| Compound | System | Theory | Remark | ²⁹Si a_iso [MHz] | Axial spin-dipolar term b of the ²⁹Si A-tensor (A∥ = a_iso + 2b) [MHz] |
|---|---|---|---|---|---|
| silicon-I | Te–vacancy pair, charge -1, spin 1/2, about Cs symmetry, nucleus: Si with 4 Si at 2.36 to 2.41 Å, 2.41 Å from the atom with the most spin, mean of 2 alike | PBEsol on HSE06 geometries | the isotropic part lacks core polarization | -29.9 | -4.89 |